Calculated properties

F-Si(100)(2×1) with one Si-F bond on each dimer atom, one impact of a neutral 5 eV H atom, incident along the normal, aimed at a point 0.1 Å from the highest Si atom, on a line that passes 0.59 Å from F 1.5 Å above the top and 0.10 Å from Si at the top, slab at 0 K, depths below the host's highest atom, negative above it by r2SCAN molecular dynamics (remark: one trajectory, not a mean) → instantaneous penetration depth of the projectile at 0.3 fs -4.28 Å, instantaneous penetration depth of the projectile at 2.3 fs -3.65 Å, instantaneous penetration depth of the projectile at 4.4 fs -3.02 Å, instantaneous penetration depth of the projectile at 6.6 fs -2.39 Å, instantaneous penetration depth of the projectile at 9.1 fs -1.80 Å, instantaneous penetration depth of the projectile at 11.6 fs -1.44 Å
monoclinic zirconium oxide, substitutional La impurity at the Zr site neighboring a missing O atom, charge -2, spin 1/2, on the O site with 3 Zr at a mean 2.09 Å, about C1 symmetry, nucleus: Zr with 7 O at 2.11 to 2.26 Å, 3.27 Å from the atom with the most spin by HSE (remark: not checked against measurements) → ⁹¹Zr nuclear quadrupole coupling constant (NQCC) -16.4 MHz, electric field gradient asymmetry parameter 0.24
gas-phase dissociative ionization e⁻ + MoCl5(OSiMe3) → MoCl4(OSiMe3) + Cl⁺ + 2 e⁻ by B2GP-PLYP-D3(BJ)//ωB97X-D3(BJ) (remark: not checked against measurements) → reaction threshold energy from thermochemistry at 0 K 14.51 eV
gaseous Ir(C5Me5)(CO), name: carbonyl(pentamethylcyclopentadienyl)iridium by binary-encounter-Bethe (BEB) theory on G0W0 levels//ωB97X-D3(BJ) (remark: not checked against measurements; a ground state's spin is unsure) → rate coefficient for ionization by electron impact (Maxwell–Boltzmann distribution, k_BT_e = 2 eV) 2.4e-15 m³/s, rate coefficient for ionization by electron impact (Maxwell–Boltzmann distribution, k_BT_e = 3 eV) 1.3e-14 m³/s, rate coefficient for ionization by electron impact (Maxwell–Boltzmann distribution, k_BT_e = 5 eV) 6.4e-14 m³/s, rate coefficient for ionization by electron impact (Maxwell–Boltzmann distribution, k_BT_e = 10 eV) 2.9e-13 m³/s
Si replacing C near the SiO2/4H-SiC interfaces on both polar faces (model 3), 0.5 Å into the 4H-SiC from interface 2, the C face, (000-1), of 4H-SiC against SiO2, at a site bonded to 4 Si by TASK (remark: one site in one model; includes a wider rearrangement of the stack; not converged with the cell's size; the same calculation in HSE06 missed its lab check) → defect effective U parameter centered on charge state +1 1.54 eV
F interstitial near the amorphous Al2O3/amorphous InGaZnO4 interface, 0.2 Å into the amorphous Al2O3 from interface 1, bonded to 2 Al at charge +1, bonded to 3 Al at charge -1, Fermi level at the VBM of amorphous InGaZnO4, against F2 molecules by r²SCAN (remark: one site in one model; includes a wider rearrangement of the stack; not checked against measurements) → formation energy for a defect charge of 0 -1.35 eV
Bi at the Σ19 (116)[1-10] symmetric tilt grain boundary in bcc Mo, one solute atom per 0.61 nm² by RPBE (remark: only its sign in r2SCAN was checked against measurements) → Δ(2γ_int) per solute atom in the Rice-Wang model, solute at its most stable site on either fracture surface (negative = embrittling) -2.52 eV
gas-phase reaction of CpNi(η³-C3H5) with SiH(CH3)3 to give CpNiH and Si(CH2CHCH2)(CH3)3 by PW6B95-D3(BJ)//ωB97X-D3(BJ) (remark: not checked against measurements; part of the path wasn't followed, so the barrier may be higher) → enthalpic barrier at 298 K from infinitely separated reactants along the singlet reaction path 108.6 kJ/mol
Pb at the Cu(111)/β-Si3N4(0001) coincidence interface, one solute atom per 0.50 nm², matched at 9:1 surface cells, rotated by 0°, Si3N4 strained by -0.3% and -0.3% by r²SCAN (remark: not checked against measurements; an idealized interface, with no sites tried inside the Si3N4) → lowest segregation energy, referenced to a substitutional site in bulk Cu (negative values favour segregation) -0.82 eV
HfO2:(Al,V) in the polar Pca2₁ phase, on 6.25% and 6.25% of cation sites respectively, stress-free, one quasi-random Hf28Al2V2O64 cell, uniform polarization reversal with the polar and spacer layers swapping roles by r2SCAN+rVV10 (remark: this method missed its lab check; real films switch at far lower fields) → intrinsic coercive field from the maximum slope of the switching path, forward 6.4 MV/cm, intrinsic coercive field for backward switching, from the steepest slope of the energy path 7.1 MV/cm
MoF6 adsorbed on fluorinated rutile SnO2(110), with 4.7 terminal F and 4.7 bridging F per nm², coverage 0.78 per nm², intact by RPBE-D3//r2SCAN+rVV10 (remark: not checked against measurements; depends on the slab's thickness) → E_slab+ads − E_slab − E_ads,free -0.26 eV
gallium dangling bond back-bonded to three nitrogen atoms near the interface of SiO2 with the (1-100) surface of GaN, 0.7 Å into the GaN from interface 2, total charge 0, reaction: Ga• + HF → Ga-F + H by HISS (remark: one path at one site in one model; an end point may not be fully relaxed; more than one step, with one saddle converged; not checked against measurements) → forward activation energy 1.74 eV, barrier height for the reverse reaction 1.01 eV
amorphous In-Ga-Zn oxide (In:Ga:Zn = 3:2:1), O atom (bonded to 2 In and 2 Ga; 3.31 Å from the defect) at interstitial H (charge +1; as a hydroxyl; nearest metals Ga at 2.4 Å, Ga at 2.6 Å, Ga at 2.6 Å, In at 2.6 Å and In at 2.9 Å) by HSE06 on r2SCAN geometries (remark: such values missed their lab check; a learned potential made the glass) → ¹⁷O quadrupolar coupling constant C_Q 3.71 MHz
gas-phase dissociation P(NH2)(OtBu)2 → P(NH2)(OtBu) + OtBu by B2GP-PLYP-D3(BJ)//ωB97X-D3(BJ) (remark: not checked against measurements) → energy required to break the bond at T = 0 K 3.87 eV
ZrC (zirconium(IV) carbide) (space group Fm-3m), F interstitial, F takes a site of C and pushes that atom out, under 1 bar each of HF and H2, if no compound forms by r²SCAN (remark: not checked against measurements) → log10 of the equilibrium concentration of dissolved F in atoms per host atom at 100 °C -28.4, log10 of the equilibrium concentration of dissolved F in atoms per host atom at 400 °C -17.2, log10 of the equilibrium concentration of dissolved F in atoms per host atom at 800 °C -11.9
hydroxylated (101) face of α-cristobalite SiO2 with 4.9 OH nm⁻² present as single silanols, band of the bend of OH bonded to Hf and Ta (mixed with the Ta-O stretch of OH bonded to Ta; bend of OH bonded to Ta; the higher in wavenumber of 2 such; 2 modes per cell) at the reacting site after the step Ta-O-H* + HfCl4 → Ta-O-HfCl3* + HCl (earlier: TaCl5 binds at O-H and loses Cl as HCl, then H2O replaces the grafted group's Cl with OH, releasing HCl (four times)), 1.6 nm² cell by r2SCAN+rVV10 (remark: the product may have lower forms) → contrib. of named motion to band 40 %
adsorbate-free Au(111), surface Au atom (bonded to H and 9 Au; 0.1 Å above the adsorbate-free surface's top heavy atom; one of 4 alike) beside the adsorbed product of the step H2 → H* + H* (H2 dissociates at a bond to H), coverage 0.86 per nm² by r2SCAN ΔSCF on r2SCAN+rVV10 geometries (remark: the real surface's full reconstruction is left out; the product may have lower forms) → BE(Au 4f7/2) relative to the Fermi edge with single-line experimental calibration 83.73 eV, Au 4f7/2 chemical shift referenced to the substrate's own Au 4f7/2 line -0.21 eV, Au 4f7/2 initial-state shift vs. the substrate line -0.20 eV, Au 4f7/2 XPS shift due to final-state effects, measured from the substrate's own peak -0.01 eV
amorphous InGaZn4O7 capped with amorphous HfO2, O atom (bonded to 3 Hf at 2.03 to 2.19 Å; 3.1 Å from the defect's centre; 3.4 Å into the amorphous HfO2 from the interface) at an O vacancy with added H (charge +3; 5.1 Å into the amorphous HfO2 from the interface) in a stack by r2SCAN ΔSCF on HSE06 geometries (remark: atoms' shifts narrowly missed their lab check; one small model of the interface; includes a wider rearrangement of the stack; atoms move off their sites; the passivant doesn't stay bonded at the defect; the defect has rebonded away from its first site) → ΔE_B(O 1s) relative to the same atom in the defect-free system 0.90 eV
In-Zn-O in the amorphous phase (In:Zn at. ratio 1:2), O atom (neighbours Zn at 1.91 Å (which has 4 O), Zn at 2.00 Å (5 O), In at 2.11 Å (6 O), Zn at 2.40 Å (5 O)), defect-free, quenched sample 3, 1 eV broadening, energy scale calibrated to ZnO's measured peak by r2SCAN with half a core hole (remark: such values missed their lab check; a learned potential made the glass) → O K-edge onset energy (σ = 0.25 Mb) 531.71 eV, centroid energy of the O K-edge absorption spectrum between 528 and 548 eV 538.56 eV, O K-edge XAS peak position (1st of 2 peaks) 534.1 eV, photon energy of O K-edge absorption peak 2 of 2 539.4 eV
a Si dangling bond (backed by two Si and one O) near the interface of HfO2 on Si(001), 0.4 Å into the Si from interface 1, the upper (001) face of Si against HfO2, total charge 0, reaction: Si• + H2O → Si-OH + H by r²SCAN (remark: one path at one site in one model; the released atom ends up bonded, not free; HSE06 and r2SCAN have different tops; not checked against measurements) → forward activation energy 1.32 eV, barrier height for the reverse reaction 1.65 eV
Ga-Zn-O in the amorphous phase (Ga:Zn at. ratio 5:1), O atom (bonded to 3 Ga; 3.50 Å from the defect) at interstitial H (charge -1; as a hydroxyl; nearest metals Ga at 2.4 Å, Ga at 2.5 Å, Ga at 2.9 Å, Ga at 3.0 Å and Ga at 3.2 Å) by LAK on r2SCAN geometries (remark: such values missed their lab check; a learned potential made the glass; metals trap two of the electrons; includes a lasting rearrangement of the glass) → ¹⁷O quadrupolar coupling constant C_Q 5.98 MHz
bare TiN(100), Ga atom (in C4H10Ga; bonded to 2 C, and to N and Ti of the surface) of the adsorbed product of the step GaEt3 → GaEt2* + Et*, coverage 0.86 per nm² by r2SCAN on r2SCAN+rVV10 geometries (remark: the product may have lower forms) → ground-state Bader charge of Ga 0.75 e, QTAIM charge of Ga in the presence of the core hole, including the hole's charge 0.81 e, change in adsorbate Bader electron population from the ground state to the core-hole state (overestimates electron transfer) 0.84
GaN (gallium mononitride), substitutional Ca impurity at the Ga site neighboring a missing N atom, charge 0, atom: Ca with 3 N at 2.22 to 2.25 Å, part of the defect by HSE06 ΔSCF on r2SCAN geometries (remark: such values missed their lab check, which had only other elements) → Ca 2p XPS chemical shift vs. Ca on the Ga site (q = -1) 1.08 eV
MoSi2 (moly disilicide) (space group I4/mmm), stoichiometric crystal by RPBE + transition-state theory with r2SCAN vibrations (remark: the same calculation in r2SCAN missed its lab check on diffusion in compounds; may not be converged with the cell's size; a lower path may exist) → activation energy for net-transport (non-tracer) diffusion of Mo in the basal plane at 300 °C 6.32 eV, common logarithm of the basal-plane net-transport diffusivity (not the tracer value) of molybdenum in cm²/s at 100 °C -84.2, common logarithm of the basal-plane net-transport diffusivity (not the tracer value) of molybdenum in cm²/s at 300 °C -54.4, common logarithm of the basal-plane net-transport diffusivity (not the tracer value) of molybdenum in cm²/s at 400 °C -46.2